With r2SCAN+rVV10 shifted to the HSE06 gap, we obtain for RbCuCl₂ (R-3m) a long-wavelength refractive index of 1.50, a high-frequency dielectric constant of 2.25, an optical constant n at 589 nm of 1.52, a long-wavelength birefringence of 0.079, a birefringence value (Δn) at λ = 589 nm of 0.082 and an Abbe number of 39.

Calculations on C₁₄H₁₂N₄O₅ (P-1) with r2SCAN+rVV10 shifted to the HSE06 gap yield a long-wavelength refractive index of 2.02, a high-frequency dielectric constant of 4.10, an optical constant n at 589 nm of 2.43, a long-wavelength birefringence of 0.924, a birefringence value (Δn) at λ = 589 nm of 1.601 and a direct absorption onset at α = 1 μm⁻¹ of 2.34 eV.

Experimentally, SrCrO4 (P21/c) has a refractive index of 2.01. Calculations on SrCrO₄ (I4₁/amd) with r2SCAN shifted to the HSE06 gap yield a long-wavelength refractive index of 1.97, a high-frequency dielectric constant of 3.89, an optical constant n at 589 nm of 2.04, a long-wavelength birefringence of 0.103, a birefringence value (Δn) at λ = 589 nm of 0.113 and an Abbe number of 18.

With r2SCAN shifted to the HSE06 gap, we obtain for BiSbO₄ (Cmcm) a long-wavelength refractive index of 2.12, a high-frequency dielectric constant of 4.51, an optical constant n at 589 nm of 2.18, a long-wavelength birefringence of 0.072, a birefringence value (Δn) at λ = 589 nm of 0.081 and an Abbe number of 27.

Calculations on BaCuTe₂O₇ (Ama2) with r2SCAN shifted to the HSE06 gap yield a long-wavelength refractive index of 1.98, a high-frequency dielectric constant of 3.94, an optical constant n at 589 nm of 2.04, a long-wavelength birefringence of 0.165, a birefringence value (Δn) at λ = 589 nm of 0.205 and an Abbe number of 25.

Calculations on Bi₂MnSe₄ (C2/m) with r2SCAN+rVV10 shifted to the HSE06 gap yield a long-wavelength refractive index of 3.70, a high-frequency dielectric constant of 13.7, an optical constant n at 589 nm of 5.01, a long-wavelength birefringence of 0.081, a birefringence value (Δn) at λ = 589 nm of 0.569 and a direct absorption onset at α = 1 μm⁻¹ of 1.75 eV.

Calculations on K2TiF5 (Pnma) with r2SCAN+U shifted to the HSE06 gap yield a long-wavelength refractive index of 1.47, a high-frequency dielectric constant of 2.16, an optical constant n at 589 nm of 1.48, a long-wavelength birefringence of 0.035, a birefringence value (Δn) at λ = 589 nm of 0.034 and an Abbe number of 65.

With r2SCAN+U+rVV10 shifted to the HSE06 gap, we obtain for FeAl₂I₈ (C2/m) a long-wavelength refractive index of 2.04, a high-frequency dielectric constant of 4.15, an optical constant n at 589 nm of 2.11, a long-wavelength birefringence of 0.080, a birefringence value (Δn) at λ = 589 nm of 0.103 and an Abbe number of 19.

With r2SCAN+rVV10 shifted to the HSE06 gap, we obtain for KYHgS₃ (Cmcm) a long-wavelength refractive index of 2.30, a high-frequency dielectric constant of 5.29, an optical constant n at 589 nm of 2.43, a long-wavelength birefringence of 0.196, a birefringence value (Δn) at λ = 589 nm of 0.235 and an Abbe number of 12.

With r2SCAN shifted to the HSE06 gap, we obtain for Ca₂In₂O₅ (Ima2) a long-wavelength refractive index of 1.92, a high-frequency dielectric constant of 3.69, an optical constant n at 589 nm of 1.97, a long-wavelength birefringence of 0.009, a birefringence value (Δn) at λ = 589 nm of 0.017 and a direct absorption onset at α = 1 μm⁻¹ of 3.45 eV.

With r2SCAN+rVV10 shifted to the HSE06 gap, we obtain for C₇H₅LaO₇S (P-1) a long-wavelength refractive index of 1.80, a high-frequency dielectric constant of 3.24, an optical constant n at 589 nm of 1.85, a long-wavelength birefringence of 0.324, a birefringence value (Δn) at λ = 589 nm of 0.374 and an Abbe number of 23.

With r2SCAN shifted to the HSE06 gap, we obtain for Ba₂GaHP₄O₁₄ (P-1) a long-wavelength refractive index of 1.66, a high-frequency dielectric constant of 2.75, an optical constant n at 589 nm of 1.67, a long-wavelength birefringence of 0.034, a birefringence value (Δn) at λ = 589 nm of 0.035 and an Abbe number of 78.

Calculations on CuPd₂F₆ (P4₂/mnm) with r2SCAN shifted to the HSE06 gap yield a long-wavelength refractive index of 1.80, a high-frequency dielectric constant of 3.24, an optical constant n at 589 nm of 1.86, a long-wavelength birefringence of 0.012, a birefringence value (Δn) at λ = 589 nm of 0.020 and an Abbe number of 16.

With r2SCAN shifted to the HSE06 gap, we obtain for CuMgPu₂O₈ (Cmmm) a long-wavelength refractive index of 2.60, a high-frequency dielectric constant of 6.77, an optical constant n at 589 nm of 3.12, a long-wavelength birefringence of 0.798, a birefringence value (Δn) at λ = 589 nm of 1.546 and a direct absorption onset at α = 1 μm⁻¹ of 2.26 eV.

Calculations on La₃N₂Br₃ (Cmcm) with r2SCAN+rVV10 shifted to the HSE06 gap yield a long-wavelength refractive index of 2.29, a high-frequency dielectric constant of 5.23, an optical constant n at 589 nm of 2.40, a long-wavelength birefringence of 0.136, a birefringence value (Δn) at λ = 589 nm of 0.167 and a direct absorption onset at α = 1 μm⁻¹ of 2.60 eV.

Calculations on C₆H₆BrClKNO₃S (P2₁/c) with r2SCAN+rVV10 shifted to the HSE06 gap yield a long-wavelength refractive index of 1.77, a high-frequency dielectric constant of 3.12, an optical constant n at 589 nm of 1.81, a long-wavelength birefringence of 0.124, a birefringence value (Δn) at λ = 589 nm of 0.140 and an Abbe number of 27.